Simulation summary

compound; symmetry; case; theory; O vacancy formation energy with RPA correction [eV]
AlB2O6Sc; R-3, #148; neutral oxygen vacancy defect (VO); r2SCAN with the RPA's correction; 7.09
NbO5Sb; Cc, #9; neutral oxygen vacancy defect (VO); r2SCAN with the RPA's correction; 2.86
CuNbO4; I41md; neutral O vacancy; r2SCAN with the RPA's correction; -0.13
scheelite-type hafnium germanate; -; neutral oxygen vacancy defect (VO); r2SCAN with the RPA's correction; 4.61